DFT results

* Hf<sub>3</sub>SnO<sub>8</sub> (P3m1, no. 156): r²SCAN (remark: doubtful: it includes the strain energy of another functional's geometry) E<sub>form</sub> -3.0 eV per atom
* 1T-tantalum diselenide: r²SCAN+rVV10 (remark: doubtful: it includes the strain energy of another functional's geometry) E<sub>form</sub> -0.9 eV per atom
* GaMnSrF<sub>7</sub> (C2, no. 5): PBE+U E<sub>form</sub> -3.3 eV per atom
* Hf<sub>5</sub>SnN<sub>8</sub> (R-3m, no. 166): GGA-PBEsol (remark: doubtful: it includes the strain energy of another functional's geometry) E<sub>form</sub> -1.5 eV per atom
* TiMoN2 (P4/mmm): revTPSS (remark: doubtful: it includes the strain energy of another functional's geometry) E<sub>form</sub> -0.9 eV per atom
* ZnPb<sub>2</sub>O<sub>3</sub> (P4mm, no. 99): LDA (remark: doubtful: it includes the strain energy of another functional's geometry) E<sub>form</sub> -1.2 eV per atom
* PtNbSi (F-43m, no. 216): GGA-PBEsol E<sub>form</sub> -0.4 eV per atom
* V<sub>5</sub>Hg<sub>3</sub>O<sub>14</sub> (P31m, no. 157): PBE+U E<sub>form</sub> -1.8 eV per atom
* Cr3Si-type PtTi<sub>3</sub>: GGA-PBE E<sub>form</sub> -0.6 eV per atom
* CoPt2NiSi4 (Pm): GGA-PBE E<sub>form</sub> -0.6 eV per atom
* Mg<sub>3</sub>As<sub>2</sub> (magnesium arsenide) (Pn-3m, no. 224): LDA E<sub>form</sub> -0.4 eV per atom; vs expt.: Mg3As2 (phase not stated): formation enthalpy -88.8 kcal/mol (298 K)
* WMoS<sub>4</sub> (P-3m1, no. 164): PBE+D3(BJ) E<sub>form</sub> -1.0 eV per atom
* ScInO3 (R32): SevenNet-0 (machine-learned potential) E<sub>form</sub> -2.6 eV per atom
* BiV<sub>3</sub>O<sub>4</sub>F<sub>6</sub> (I4/mmm, no. 139): PBE+U E<sub>form</sub> -2.6 eV per atom
* Cs2Cd2Br3Cl3 (R-3m): LAK E<sub>form</sub> -1.8 eV per atom
* TiNiCuCd (P4mm): PW91 (remark: doubtful: it includes the strain energy of another functional's geometry) E<sub>form</sub> -0.2 eV per atom
* Mn<sub>2</sub>STe (P2<sub>1</sub>/m, no. 11): SevenNet-0 (machine-learned potential) E<sub>form</sub> -0.2 eV per atom
* NbTaZrN<sub>3</sub> (Imm2, no. 44): GGA-PBE E<sub>form</sub> -1.2 eV per atom
* NbPb<sub>2</sub>AlO<sub>6</sub> (Pmm2, no. 25): r²SCAN E<sub>form</sub> -2.4 eV per atom
* CSiO<sub>4</sub> (P-6m2, no. 187): GGA-PBEsol (remark: doubtful: it includes the strain energy of another functional's geometry) E<sub>form</sub> -1.7 eV per atom
* ZrErC<sub>2</sub> (R-3m, no. 166): GGA-PBEsol E<sub>form</sub> -0.4 eV per atom
* NiCo<sub>4</sub>Si<sub>10</sub> (R-3m, no. 166): GGA-PBEsol E<sub>form</sub> -0.6 eV per atom
* Au<sub>2</sub>BaPAs (I4mm, no. 107): GGA-PBE (remark: doubtful: it includes the strain energy of another functional's geometry) E<sub>form</sub> -0.5 eV per atom
* La2Ni12As7 (P-6): GGA-PBE E<sub>form</sub> -0.5 eV per atom
* Fe<sub>15</sub>Cr<sub>2</sub>Sm<sub>2</sub> (R-3m, no. 166): GGA-PBE E<sub>form</sub> 0.0 eV per atom
* Sc<sub>2</sub>LaSbO<sub>6</sub> (R32, no. 155): GGA-PBE E<sub>form</sub> -2.9 eV per atom
* ScYSi<sub>2</sub>O<sub>7</sub> (C2/m, no. 12): GGA-PBE E<sub>form</sub> -3.2 eV per atom
* Ru<sub>3</sub>WO<sub>8</sub> (P2/m, no. 10): r²SCAN E<sub>form</sub> -1.5 eV per atom
* InSbSe<sub>2</sub>Te, freestanding sheet: MACE-MPA-0 (machine-learned potential) E<sub>form</sub> -0.3 eV per atom
* La2Au4AgPb (R-3m): GGA-PBE E<sub>form</sub> -0.6 eV per atom
* La<sub>8</sub>N<sub>4</sub>S<sub>3</sub>Se<sub>3</sub> (Pm, no. 6): revPBE (remark: doubtful: it includes the strain energy of another functional's geometry) E<sub>form</sub> -1.9 eV per atom
* GaAgY<sub>2</sub> (P4/mmm, no. 123): PET-OMat-S (machine-learned potential) E<sub>form</sub> -0.5 eV per atom